DFT results

At the r2SCAN level, substitutional Mg on Cu sites at the (101)[010] symmetric tilt grain boundary of θ-phase CuAl2 (replacing Cu at the grain-boundary plane, solute density 1/0.92 nm⁻²) (remark: not checked against measurements; a lower structure of the clean boundary exists) shows a segregation energy from a substitutional site in bulk CuAl2 (negative if bound) of -0.29 eV.